DFT results

CaCd₅P₄ in No. 164 was studied in LDA, where its volume equals 20 Å³/atom.